Q: What does r²SCAN+rVV10 give for orthorhombic Tl2Cu2SnTe4 (010) [#42]?
A: The surface energy is 0.33 J/m^2.

Q: What does r²SCAN give for orthorhombic Co5Al6 (011) [#71]?
A: The surface energy is 2.25 J/m^2.

Q: What does r²SCAN give for the (111) surface of half-Heusler MnCoSb [F-43m]?
A: The surface energy is 1.37 J/m^2.

Task: estimate the r²SCAN result for the (01-12) surface of La2Mg2Al15 [R-3m].
Answer: surface energy 0.85 J/m^2

Q: What does r²SCAN+rVV10 give for tetragonal ordered Mg0.25Hg0.25Cd0.5S (102) [#121]?
A: The surface energy is 0.57 J/m^2.

Task: estimate the r²SCAN result for orthorhombic Mg6Pd (100) [#63].
Answer: surface energy 0.88 J/m^2

Task: estimate the r²SCAN result for monoclinic SrFeTeO6 (021) [#5].
Answer: surface energy 0.72 J/m^2

Task: estimate the r²SCAN result for cubic antimony(III) oxide (551).
Answer: surface energy 0.11 J/m^2

Q: What does r²SCAN give for the (3-2-12) surface of Sr6BiAl(BO3)6 [R-3]?
A: The surface energy is 0.93 J/m^2.

Task: estimate the r²SCAN result for the (20-23) surface of Ti4SiN3 [P63/mmc].
Answer: surface energy 1.98 J/m^2

Q: What does r²SCAN give for the (211) surface of Cr5B3 [I4/mcm] (no spin)?
A: The surface energy is 3.84 J/m^2.

Q: What does r²SCAN+rVV10 give for the (001) surface of Zr3ZnN [Cmcm]?
A: The surface energy is 2.21 J/m^2.

Q: What does r²SCAN give for the (103) surface of LiGeBO4 [I-4] (remark: may be polar)?
A: The surface energy is 1.66 J/m^2.

Task: estimate the r²SCAN result for monoclinic Ag2PbS3 (100) [#14].
Answer: surface energy 0.15 J/m^2

Task: estimate the r²SCAN result for tetragonal SrPd4As2 (221) [#136].
Answer: surface energy 1.00 J/m^2

Task: estimate the r²SCAN+rVV10 result for rhombohedral BaCu4As2 (11-26) [#166].
Answer: surface energy 0.96 J/m^2